| formula | case | method | remark | apparent activation energy relative to the gas-phase reactant [eV] |
|---|---|---|---|---|
| the reaction MoF6* → MoF5* + F* on Mo(110) precovered with 10.7 F per nm² | 1.12 nm² cell | RPBE//rev-vdW-DF2 | the layer has a lower arrangement that the search missed; the layer rearranges into a higher form than its reference, and a lower one may exist; any barrier to entering the layer is left out; DFT didn't follow the whole path | -0.08 |